1. K2SBr5Cl (I4mm): r2SCAN (remark: doubtful: the cell and its end members may not have kept one structure) energy of mixing from K2SCl6 and K2SBr6 in the Fm-3m structure 3.723 meV/atom